First-principles data

Q: What does r²SCAN shifted to the HSE06 gap give for ClCuLaO7Ta2 in P4/mmm?
A: The E_onset (direct absorption, α = 1/μm) is 2.87 eV, the calculated offset of the absorption onset above the band gap is 0.06 eV, the E_onset (direct absorption, α = 10/μm) is 3.14 eV, the coefficient of direct absorption for 589 nm light is 0.00 per μm and the η_max of an ideal 0.5 μm thick solar cell (direct transitions only) is 5.8 %.

Task: estimate the r²SCAN+U shifted to the HSE06 gap result for Fe3O6Rb5 in I-42d.
Answer: E_onset (direct absorption, α = 1/μm) 3.71 eV, calculated offset of the absorption onset above the band gap 0.83 eV, E_onset (direct absorption, α = 10/μm) 3.82 eV, coefficient of direct absorption for 589 nm light 0.00 per μm and η_max of an ideal 0.5 μm thick solar cell (direct transitions only) 0.5 %

Task: estimate the r²SCAN shifted to the HSE06 gap result for O15Pb5Ti4Zr in Cmm2.
Answer: E_onset (direct absorption, α = 1/μm) 4.12 eV, calculated offset of the absorption onset above the band gap 0.91 eV, E_onset (direct absorption, α = 10/μm) 4.66 eV, coefficient of direct absorption for 589 nm light 0.00 per μm and η_max of an ideal 0.5 μm thick solar cell (direct transitions only) 0.0 %

Q: What does r²SCAN+U shifted to the HSE06 gap give for CoO7P2Zn in P2_1/c?
A: The E_onset (direct absorption, α = 1/μm) is 5.02 eV, the calculated offset of the absorption onset above the band gap is 0.12 eV, the E_onset (direct absorption, α = 10/μm) is 7.15 eV, the coefficient of direct absorption for 589 nm light is 0.00 per μm and the η_max of an ideal 0.5 μm thick solar cell (direct transitions only) is 0.0 %.

Task: estimate the r²SCAN+rVV10 shifted to the HSE06 gap result for Ca2MgSnCl8 in P2/m.
Answer: E_onset (direct absorption, α = 1/μm) 4.45 eV, calculated offset of the absorption onset above the band gap 0.38 eV, E_onset (direct absorption, α = 10/μm) 4.63 eV, coefficient of direct absorption for 589 nm light 0.00 per μm and η_max of an ideal 0.5 μm thick solar cell (direct transitions only) 0.0 %

Task: estimate the r²SCAN+U shifted to the HSE06 gap result for F6LiMoPb in P-31c.
Answer: E_onset (direct absorption, α = 1/μm) 4.03 eV, calculated offset of the absorption onset above the band gap 0.21 eV, E_onset (direct absorption, α = 10/μm) 6.04 eV, coefficient of direct absorption for 589 nm light 0.00 per μm and η_max of an ideal 0.5 μm thick solar cell (direct transitions only) 0.0 %

Task: estimate the r²SCAN+U shifted to the HSE06 gap result for CoO8S2Sn in P-1.
Answer: E_onset (direct absorption, α = 1/μm) 5.04 eV, calculated offset of the absorption onset above the band gap 0.31 eV, E_onset (direct absorption, α = 10/μm) 5.66 eV, coefficient of direct absorption for 589 nm light 0.00 per μm and η_max of an ideal 0.5 μm thick solar cell (direct transitions only) 0.0 %

Q: What does r²SCAN shifted to the HSE06 gap give for La2O10RbTaTi2 in P4mm?
A: The E_onset (direct absorption, α = 1/μm) is 4.58 eV, the calculated offset of the absorption onset above the band gap is 0.85 eV, the E_onset (direct absorption, α = 10/μm) is 4.94 eV, the coefficient of direct absorption for 589 nm light is 0.00 per μm and the η_max of an ideal 0.5 μm thick solar cell (direct transitions only) is 0.0 %.